First-principles data

1. the reaction Al(CH3)F* → Al(CH3)* + F* on Al/Rh-terminated RhAl(110) precovered with 6.9 Al(CH3) per nm², 1.01 nm² cell: optB88-vdW//rev-vdW-DF2 (remark: the same calculation in rev-vdW-DF2 missed its lab check on clean surfaces' barriers; the surface itself rearranges; the layer rearranges into a higher form than its reference, and a lower one may exist; the saddle has no imaginary mode on a rigid slab) reverse activation barrier from the separately adsorbed products 1.20 eV
2. Si3H8* dissociation to SiH3SiH2SiH2* + H* on the Co/Si termination of CoSi(100), Cp-precovered at 1.9 nm⁻², 1.56 nm² cell: r²SCAN+rVV10//rev-vdW-DF2 (remark: the same calculation in rev-vdW-DF2 missed its lab check on clean surfaces' barriers; an adsorbate has partly split; the slab's lower magnetic state isn't used) reverse activation barrier from the separately adsorbed products 0.96 eV
3. the reaction Si3H8* → SiH3SiHSiH3* + H* on Si-terminated tetragonal WSi2(112) precovered with 9.6 Si per nm², 1.24 nm² cell: optB88-vdW//rev-vdW-DF2 (remark: the same calculation in rev-vdW-DF2 missed its lab check on clean surfaces' barriers; the surface itself rearranges) reverse activation barrier from the separately adsorbed products 1.00 eV
4. *CH3CH2I → *CH3CHI + *H on Mo(110) predosed with bromine to 5.3 atoms nm⁻², 1.12 nm² cell: rev-vdW-DF2 (remark: this method missed its lab check on clean surfaces' barriers; an adsorbed state may be short-lived; the layer rearranges into a higher form than its reference, and a lower one may exist; the path may rise further; only an estimate, as no saddle converged; further bonds break past the saddle; the top lies below the separated reactants or products) reverse activation barrier from the separately adsorbed products -1.88 eV
5. the reaction SiH2I2* → SiHI2* + H* on Ni/Si-terminated NiSi(111) precovered with 5.2 I per nm², 1.16 nm² cell: RPBE//rev-vdW-DF2 (remark: the layer rearranges into a higher form than its reference, and a lower one may exist; an adsorbed state may be short-lived) reverse activation barrier from the separately adsorbed products 0.54 eV
6. O loss from adsorbed N2O to give N2* and O* on Ir(111) after preadsorption of 1.9 C5H5 per nm², 1.61 nm² cell: rev-vdW-DF2 (remark: this method missed its lab check on clean surfaces' barriers; the layer has a lower arrangement that the search missed; counts from the reactant's rearranged layer; the top may be too high, as its layer is in a higher form than the reactant's) reverse activation barrier from the separately adsorbed products 2.15 eV, energy of the transition state relative to the gas-phase reactant -0.72 eV
7. the reaction Si3H8* → SiH3SiHSiH3* + H* on Ni-terminated δ-Ni2Si(100) (axes b < a < c) precovered with 5.7 Cl per nm², 1.05 nm² cell: r²SCAN+rVV10//rev-vdW-DF2 (remark: the same calculation in rev-vdW-DF2 missed its lab check on clean surfaces' barriers) reverse activation barrier from the separately adsorbed products 0.82 eV, energy of the transition state relative to the gas-phase reactant -1.60 eV, energy of the transition state less that on the clean surface, both relative to the gas 1.83 eV
8. the reaction Al(CH3)3* → Al(CH3)2* + CH3* on Al-terminated RuAl(100) precovered with 2.5 (EtCp) per nm², 1.61 nm² cell: RPBE//rev-vdW-DF2 (remark: the layer rearranges into a higher form than its reference, and a lower one may exist; an adsorbed state may be short-lived; the barrier may be far too high, as the path may not begin at the reactant's lowest pose; the saddle has no imaginary mode on a rigid slab; the search may have missed a lower arrangement of the layer) reverse activation barrier from the separately adsorbed products 0.09 eV
9. HF(ads) → F(ads) + H(ads) on Mo3Si(110) (Si termination) with 17.7 F nm⁻² preadsorbed, 1.35 nm² cell: RPBE//rev-vdW-DF2 (remark: the surface itself rearranges; the layer rearranges into a higher form than its reference, and a lower one may exist; the barrier may be too high, as the path starts above the reactants' lowest state) reverse activation barrier from the separately adsorbed products 1.74 eV
10. SiH2I2* → SiHI2* + H* over RuSi(110) in the CsCl structure type, Ru/Si-terminated, carrying 2.1 TMM/nm², 0.97 nm² cell, tmm: trimethylenemethane: optB88-vdW//rev-vdW-DF2 (remark: the same calculation in rev-vdW-DF2 missed its lab check on clean surfaces' barriers; the surface itself rearranges; the layer rearranges into a higher form than its reference, and a lower one may exist; the barrier may be too low, as DFT didn't follow the whole path) reverse activation barrier from the separately adsorbed products 1.12 eV, energy of the transition state relative to the gas-phase reactant -1.23 eV
11. the reaction SiH2Cl2* → SiHCl2* + H* on Si-terminated NbSi2(10-12) precovered with 6.5 Br per nm², 1.53 nm² cell: RPBE//rev-vdW-DF2 (remark: the surface itself rearranges; the layer rearranges into a higher form than its reference, and a lower one may exist) reverse activation barrier from the separately adsorbed products 0.77 eV, energy of the transition state relative to the gas-phase reactant 2.18 eV
12. dissociation of adsorbed Si3H8 into adsorbed SiH3SiHSiH3 and H on I-covered, Si-terminated tetragonal MoSi2(112) (5.6 I nm⁻²), 1.24 nm² cell: r²SCAN+rVV10//rev-vdW-DF2 (remark: the same calculation in rev-vdW-DF2 missed its lab check on clean surfaces' barriers; the surface itself rearranges; the layer rearranges into a higher form than its reference, and a lower one may exist; the barrier may be far too high, as the path may not begin at the reactant's lowest pose; the search may have missed a lower arrangement of the layer) reverse activation barrier from the separately adsorbed products 1.41 eV
13. reaction Al(CH3)3* → Al(CH3)2* + CH3* on Al-terminated γ-TiAl(110) precovered with 17.5 F per nm², 1.37 nm² cell: optB88-vdW//rev-vdW-DF2 (remark: the same calculation in rev-vdW-DF2 missed its lab check on clean surfaces' barriers; the surface itself rearranges; the layer rearranges into a lower form than its reference; the layer has a lower arrangement that the search missed; the barrier may be too high, as the path starts above the reactants' lowest state; the search may have missed a lower arrangement of the layer; may include a further rebuilding of the surface) reverse activation barrier from the separately adsorbed products 1.99 eV
14. the reaction CH3OH* → CH2OH* + H* on Ru(0001) precovered with 11.8 F per nm², 1.02 nm² cell: RPBE//rev-vdW-DF2 (remark: the layer rearranges into a higher form than its reference, and a lower one may exist; the barrier may be too high, as the path starts above the reactants' lowest state) reverse activation barrier from the separately adsorbed products 0.12 eV
15. the reaction SiH3Cl* → SiH2Cl* + H* on Si-terminated PtSi(011) (axes b < a < c) precovered with 6.3 Cl per nm², 1.58 nm² cell: optB88-vdW//rev-vdW-DF2 (remark: the same calculation in rev-vdW-DF2 missed its lab check on clean surfaces' barriers; the surface itself rearranges) reverse activation barrier from the separately adsorbed products 0.76 eV
16. surface reaction SiHCl3* → SiHCl2* + Cl* over MnP-structured RhSi(011), Si-terminated, axes b < a < c, with a preadsorbed Rh density of 20.2 per nm², 1.58 nm² cell: r²SCAN+rVV10//rev-vdW-DF2 (remark: the same calculation in rev-vdW-DF2 missed its lab check on clean surfaces' barriers; the saddle is mainly another motion than the bond's breaking) reverse activation barrier from the separately adsorbed products 3.16 eV, energy of the transition state relative to the gas-phase reactant -0.96 eV
17. the reaction Si2H6* → SiH3SiH2* + H* on Si-terminated CoSi2(111) precovered with 5.4 SiCl per nm², 1.12 nm² cell: RPBE//rev-vdW-DF2 (remark: an adsorbed state may be short-lived) reverse activation barrier from the separately adsorbed products 1.17 eV
18. the reaction Al(CH3)2Cl* → Al(CH3)2* + Cl* on Al/Co-terminated CoAl(110) precovered with 14.3 Al per nm², 0.91 nm² cell: optB88-vdW//rev-vdW-DF2 (remark: the same calculation in rev-vdW-DF2 missed its lab check on clean surfaces' barriers; an adsorbed state may be short-lived; further bonds break past the saddle) reverse activation barrier from the separately adsorbed products 0.07 eV
19. Si2H6* dissociation into SiH3SiH2* and H* on Si-terminated NiSi2(111) with 9.5 preadsorbed Cl atoms per nm², 1.15 nm² cell: RPBE//rev-vdW-DF2 (remark: the surface itself rearranges; the layer rearranges into a higher form than its reference, and a lower one may exist) reverse activation barrier from the separately adsorbed products 0.94 eV, energy of the transition state relative to the gas-phase reactant 2.73 eV
20. formation of Al(CH3)2* and H* from AlH(CH3)2* on the Al/Ir-terminated IrAl(110) slab with F preadsorbed at an areal density of 9.8 nm⁻², 1.02 nm² cell: optB88-vdW//rev-vdW-DF2 (remark: the same calculation in rev-vdW-DF2 missed its lab check on clean surfaces' barriers; the surface itself rearranges; an adsorbed state may be short-lived; the layer has a lower arrangement that the search missed; the saddle has no imaginary mode on a rigid slab; the layer rearranges into a higher form than its reference, and a lower one may exist; the search may have missed a lower arrangement of the layer; may include a further rebuilding of the surface) reverse activation barrier from the separately adsorbed products 0.48 eV
21. SiH3Cl(ads) → SiH2Cl(ads) + H(ads) on Si-terminated TaSi2(10-12), CH3-precovered at 7.9 nm⁻², 1.53 nm² cell: rev-vdW-DF2 (remark: this method missed its lab check on clean surfaces' barriers; the surface itself rearranges; the layer has a lower arrangement that the search missed) reverse activation barrier from the separately adsorbed products 1.15 eV
22. elementary step *H2O → *OH + *H on Rh(211) in the presence of 1.7 adsorbed MeCp per nm², 1.78 nm² cell: r²SCAN+rVV10//rev-vdW-DF2 (remark: the same calculation in rev-vdW-DF2 missed its lab check on clean surfaces' barriers; the layer has a lower arrangement that the search missed; counts from the reactant's rearranged layer; the slab's lower magnetic state isn't used) reverse activation barrier from the separately adsorbed products 1.44 eV